Simulation summary

Nb2V3Fe (R-3m), Fe-site Co, 1 out of 4 by hybrid DFT (HSE06) → density of electronic states g(E) within roughly 0.4 eV on either side of the Fermi level 0.612 states/eV per atom